First-principles data

With PBEsol ΔSCF on r2SCAN geometries, we obtain for substitutional F on the O site paired with an O vacancy defect in zircon (ZrSiO₄) (charge +1, atom: O with 1 Si at 1.65 Å and 2 Zr at 2.14 to 2.25 Å, 2.4 Å from the defect) (remark: such values missed their lab check) an EB(O 1s) − EB(O 1s, perfect crystal) of 0.40 eV.

With PW6B95-D3(BJ)//ωB97X-D3(BJ), we obtain for the gas-phase ligand exchange CrO2Cl2 + AlH(CH3)2 → CrH(O)2Cl + Al(CH3)2Cl (remark: not checked against measurements; a species has a lower, rearranged form) a ΔH_rxn at 298 K of -83.0 kJ mol⁻¹.

Calculations on substitutional Ga on the Mg site in rocksalt MgO (net spin 0 μB at charge +1 and 1 μB at charge 0) with HSE06 (remark: one charge is never the lowest (negative U)) yield a trap level Et − Ev (1+/0) of 5.92 eV and a trap depth Ec − Et (1+/0) of 0.62 eV.

With r2SCAN-D4/SMD//B3LYP-D4 with no outer waters, we obtain for the aqueous conversion of [Sn(C3H2O4)(OH)3(H2O)]⁻ (distorted octahedral, singlet, ligand bound by 2 carboxyl O) to [Sn(C3H2O4)(OH)3]⁻ (trigonal bipyramidal, singlet, ligand bound by 2 carboxyl O) (balanced by liquid water; ligand, in any protonation state: malonate) (remark: not checked against measurements) a standard Gibbs energy difference (products − reactants) at 25 °C of 17.0 kJ mol⁻¹.

Calculations on the etch step (*O)3SiF + HF(g) + NH3(g) → (*O)2SiF2 + *OH + NH3(g) (HF breaking the Si-O back bond, with NH3 as the proton's relay) on amorphous SiO2 with 4.1 OH per nm² (at a site where one Si atom starts bonded to F at 1.59, O at 1.60, O at 1.63, O at 1.63 Å, 1.45 nm² cell) with HSE06-D3(BJ)//r2SCAN+rVV10 (remark: r2SCAN+rVV10 missed its lab check on barriers; a better way to the gas may need less; one patch of a glass that a learned potential made; one site of one small amorphous model; the reference surface relaxed to a lower form; the surface is metastable, as it has a lower form) yield an Ea,overall (largest rise from any state to a later one, incl. desorption) of 0.75 eV.

Calculations on a C atom (in C13H17HfO; bonded to H, 2 C and Hf; one of 8 alike) of reacted Hf(MeCp)2Me(OMe) (split into C13H17ClHfO (with Cl from the slab, with no bond to the surface) and CH3 (on Si)) on Si(100)-(2×1), with one Cl on each dimer atom (coverage 0.42 per nm²) with r2SCAN ΔSCF on r2SCAN+rVV10 geometries (remark: its lab check passed, but had no case like this; other products may be lower) yield a binding energy Eb of the carbon 1s level with respect to the vacuum level of the surface without adsorbates (calibrated to one measured line) of 289.35 eV.

With r2SCAN on r2SCAN+rVV10 geometries, we obtain for a C atom (bonded to O and 2 C, and to C of the surface; one of 2 alike) of intact adsorbed acetylacetone (enol) on bare 4H-SiC(11-20) (coverage 0.93 per nm²) (remark: at best metastable, as a reacted form is lower) a ground-state Bader charge of C of 0.54 e, a final-state Bader charge of C, including the core-hole charge of -0.44 e, a Bader electrons gained by the adsorbate upon core-hole creation (overestimates the charge transfer) of 0.71 and a range of initial-state C 1s core-level shifts among like atoms (max − min) of 0.06 eV.

Calculations on the Ge interstitial in c-BN (in the lowest form on its migration path) with r²SCAN (remark: a rival form or path lies close; not checked against measurements) yield a minimum principal component of the elastic dipole tensor, charge state +2, Fermi level at the valence band maximum (positive for expansion) of 40.6 eV, an intermediate principal value of the force dipole tensor (elastic dipole, positive for dilation of the crystal) in the +2 charge state, EF at the valence band top of 43.5 eV and a largest principal value of the elastic dipole tensor in charge state +2 with the Fermi level at the VBM (positive for lattice expansion) of 71.2 eV.

Calculations on one Sc atom on a free-standing 1H-TaS₂ sheet with an O impurity on one S site of the upper surface with rev-vdW-DF2 (remark: the same calculation in r2SCAN+rVV10 missed its lab check) yield a binding energy at the most stable site, relative to the free atom (positive = bound) of 6.93 eV, a saddle-point energy for passing through, measured from the free-atom limit of -2.91 eV, a lowest-energy-site energy with respect to bulk scandium of -2.81 eV, a relative energy of the pass-through transition state (zero: Sc atom in its bulk) of 1.21 eV, an energy relative to an adatom on the pristine sheet at its deepest site of -0.53 eV and an energy change from an adatom on the pristine sheet to the transition state for crossing the sheet of 3.50 eV.

With LDA, we obtain for polar o-Hf₀.₅Zr₀.₅O₂ with 6.25% of the cations replaced by Sr and 3.12% of the O sites left vacant as compensation ((111) film at +2% biaxial strain, one quasi-random Hf15Zr15Sr2O62 cell, uniform polarization reversal with oxygen crossing the cation planes, through Pbcm) (remark: the same calculation in r2SCAN+rVV10 missed its lab check; real films switch at far lower fields) an intrinsic coercive field from max. dE/dP along the path, forward switching of 21.3 MV/cm and a theoretical intrinsic coercivity from the steepest slope of the polarization-reversal path, backward of 18.2 MV/cm.

Calculations on substitutional Ba on the Bi site in BiSbTe₃ (space group No. 10) (an ordered alloy, with the pure elements as reservoirs) with HSE06 (remark: an unsure finite-size correction; not checked against measurements) yield a defect formation enthalpy with the Fermi energy at midgap of -2.75 eV, a stable charge state q at midgap EF of -1 e and a ΔEf(q = -1) with the Fermi energy at the VBM of -2.43 eV.

Calculations on the reaction Zr(acac)* + F* + Sn(acac)2(g) → Zr(acac)2* + SnF(acac)(g) at a top Zr atom (originally bonded to 6 F; already out on the surface, 6.4 Å from its lattice site) on surface-fluorinated monoclinic ZrO₂(-111) (F coverage: 18.0 atoms/nm²) (in a rebuilt form of the surface, 1.33 nm² cell) with RPBE//r2SCAN+rVV10 (remark: not checked against measurements; includes a rearrangement of the surface; the last uptake includes an O atom's return to its site; the surface has many rebuilt forms, and lower ones may exist; the surface is metastable, as it has a lower form) yield a ΔE of ligand uptake of -0.37 eV.

Calculations on oxygen vacancy in 3:2:1 amorphous In-Ga-Zn oxide (In:Ga:Zn cation ratio) (174-atom sample no. 8) with HISS (remark: a learned potential made the glass; not checked against measurements) yield a defect level +2/0 below EC (positive = below the CBM), with each charge state at its minimum-energy site of 0.18 eV.

Calculations on ZrAl₃ (space group No. 139) (D023 structure, in tension along [001], other stresses relaxed) with RPBE (remark: the same calculation in r2SCAN missed its lab check; in r2SCAN an instability sets in before the peak) yield an ideal tensile strength (first maximum of the true stress) of 18.9 GPa.

Calculations on an O atom (bonded to 3 In; to 4 In without the defect; 2.38 Å from the defect) at an O vacancy holding one H (charge +1; as H on metal; the missing O was bonded to 4 In; nearest metals In at 2.0 Å, In at 2.5 Å, In at 2.6 Å, In at 3.4 Å and In at 4.2 Å) in amorphous In-Ga-Zn oxide (In:Ga:Zn = 10:1:1) with r²SCAN (remark: such values missed their lab check; a learned potential made the glass) yield a nuclear quadrupole coupling constant C_Q of ¹⁷O of 6.35 MHz and an electric field gradient asymmetry parameter of 0.51.

Calculations on one Cl atom captured by the Al monovacancy in TiAl (space group No. 123) (Cl next to 4 Ti and 4 Al, including the vacancy's formation, Cl taken from HCl with release of H2, removed Al referred to the pure element) with r²SCAN (remark: not checked against measurements; run without spin, though r2SCAN would give the crystal moments) yield an E_sol (no ZPE) of 2.66 eV and a zero-point-corrected energy of solution ΔE_sol of 2.65 eV.

With r2SCAN+rVV10//rev-vdW-DF2, we obtain for CH₃CNHCH₂ on the Co/Si-terminated (110) surface of CoSi₂ (remark: the same calculation in rev-vdW-DF2 missed its lab check) an E_form (ref. CH₄(g), NH₃(g), H₂(g)) of 2.54 eV.

With r²SCAN, we obtain for polar orthorhombic (Pca21) HfO2 with Ce on 12.5% of the cation sites ((111) film at 0% biaxial strain, one quasi-random Hf28Ce4O64 cell, uniform polarization reversal with oxygen crossing the cation planes, through Pbcm) (remark: not checked against measurements) a polarisation switching barrier of 176.6 meV per formula unit, an energy of the switched state relative to the initial state, with the dopant sites unchanged of -0.2 meV per formula unit and a Ps along c (ΔP/2) of 72.6 μC cm⁻².

Calculations on the etch step (*N)2(*NH)SiCl + HCl(g) → (*N)(*NH)SiCl2 + *NH (HCl breaking the Si-N back bond (to *N)) on β-Si3N4(0001) with 6.0 Cl and 6.0 NH per nm² (1.50 nm² cell) with rev-vdW-DF2//r2SCAN+rVV10 (remark: not checked against measurements) yield a pre-reaction adsorption energy (negative = favorable) of -0.16 eV and a product energy relative to the separated reactants at the best site found of 0.93 eV.

With PBEsol + Kubo-Greenwood, we obtain for randomly distributed substitutional Zn on Si sites in TiSi₂ (space group No. 70) (2.9 per 100 lattice sites, or 4% of the Si sites, atoms at rest, averaged over directions) a residual electrical resistivity of 19.9 μΩ cm and a specific residual resistivity of the defects ρ0/c of 7.0 μΩ cm per % of sites.

With r²SCAN, we obtain for an H atom (neighbours Zn at 1.75 Å (which has 4 O), Ga at 1.80 Å (4 O), In at 2.40 Å (4 O); nearest O at 2.52 and 2.55 Å) at an O vacancy with one H 3.5 Å away (charge 0; as H on metal; the missing O was bonded to 2 In, 1 Ga and 1 Zn; the metals nearest to the vacant site are Zn at 1.9 Å, In at 1.9 Å, Zn at 2.7 Å, In at 2.7 Å and In at 3.5 Å) in a-In–Ga–Zn–O with cation ratio In:Ga:Zn = 4:1:1 (remark: not checked against measurements; a learned potential made the glass; it may ionize in a larger cell; this form is never the stable one in HSE06) a ¹H isotropic hyperfine coupling constant of 39.1 MHz, a ¹H hyperfine interaction along the principal axis of weakest coupling of 37.6 MHz, an intermediate-magnitude principal value of the ¹H hyperfine tensor of 37.8 MHz and a principal hyperfine parameter Aii of ¹H (largest in magnitude) of 41.9 MHz.

With HSE06, we obtain for substitutional N on the O site paired with substitutional S on the O site in baddeleyite-type HfO₂ (charge 0, spin 1/2, on the O site with 4 Hf at a mean 2.20 Å and the O site with 3 Hf at a mean 2.08 Å, about C1 symmetry) (remark: this charge is never the stable one) a N↑ − N↓ summed over all Hf atoms of 0.04 electrons, a N↑ − N↓ summed over all N atoms of 0.45 electrons, a N↑ − N↓ summed over all O atoms of 0.13 electrons and a N↑ − N↓ summed over all S atoms of 0.38 electrons.

Calculations on substitutional Ca on the Mg site in rutile MgF₂ (space group No. 136) with r²SCAN yield a minimum Ca–F interatomic distance in charge state 0 of 2.18 angstrom and a calcium displacement from the lattice site in the 0 charge state of 0.00 angstrom.

Calculations on gaseous Ge(allyl)Cl3 (name: (allyl)trichlorogermane) with binary-encounter-Bethe (BEB) theory on G0W0 levels//ωB97X-D3(BJ) (remark: not checked against measurements) yield a σ_ion (total, electron impact, 12 eV) of 0.308 Å², a σ_ion (total, electron impact, 15 eV) of 2.71 Å², a σ_ion (total, electron impact, 20 eV) of 7.69 Å², a σ_ion (total, electron impact, 30 eV) of 14.6 Å², a σ_ion (total, electron impact, 50 eV) of 20.0 Å² and a σ_ion (total, electron impact, 70 eV) of 20.8 Å².